Simulation summary

According to HSE06, the alpha-Li2IrO3 (010) surface in C2/m (12.6 Å thick film) (remark: doubtful: this k-mesh is coarse for a metal) has a conduction band minimum below the vacuum level of 5.02 eV.

At the r2SCAN+D3(BJ)-ATM level, Ta5NbC3Se6 in Cm shows a mean atomic volume of 17.5 Å^3/atom.

At the vdW-DF-cx level, the Ni4Cu (110) surface in I4/m (3.9 Å thick film) shows a workfunction of 4.17 eV.

According to HSE06, the ordered Mg0.5Cd0.5Se0.75Te0.25 (11-20) surface in R3m (8.7 Å thick film) has a conduction band minimum below the vacuum level of 3.60 eV.